First-principles data

| Compound | Symmetry | System | Method | Remark | Formation energy E_f [eV] |
|---|---|---|---|---|---|
| In₆Mg₆Sr | C2/m | neutral Mg vacancy (V_Mg) (site 2 of 3), 26-atom cell, from the pure elements | TM | doubtful: it includes the strain energy of another functional's geometry | 0.90 |
| VCdCsCl₆ | P312 | neutral native Cl interstitial (Clᵢ), 27-atom cell, from the pure elements | PBEsol | - | -0.37 |
| CrNa₂O₄ | I4̄2m | neutral antisite Cr on the Na sublattice (Cr_Na), 28-atom cell, from the pure elements | r2SCAN | doubtful | 0.95 |
| ordered PbSe₀.₆Te₀.₄ | Immm | neutral antisite Pb on the Se sublattice (Pb_Se) (site 1 of 2), 30-atom cell, from the pure elements | optB86b-vdW | doubtful: it includes the strain energy of another functional's geometry | 2.64 |
| Ti3Ag3S8 | R-3m | neutral S vacancy (next to 2 Ag and 2 Ti), 28-atom cell, from the pure elements | MACE-MPA-0 (machine-learned potential) | - | 0.65 |
| Nb₁₀Si₆C | P3̄1m | neutral Si vacancy (V_Si), 34-atom cell, from the pure elements | MACE-MPA-0 (machine-learned potential) | - | 3.18 |
| AgAu₆V | P4/mmm | neutral Au vacancy (Vac_Au) (next to 4 Ag and 8 Au), 32-atom cell, from the pure elements | r2SCAN+rVV10 | doubtful: it includes the strain energy of another functional's geometry | 0.75 |
| NbTi₅CN₅ | P3m1 | neutral N vacancy (V_N) (site 5 of 5), 48-atom cell, from the pure elements | PET-MAD-S 1.6 (machine-learned potential) | - | 2.63 |